| formula | symmetry | functional | remark | energy of mixing from PtSn4 and CoSn4 in the Ccce structure [meV/atom] |
|---|---|---|---|---|
| orthorhombic CoPtSn₈ | C222 | N12 | doubtful | 0.125 |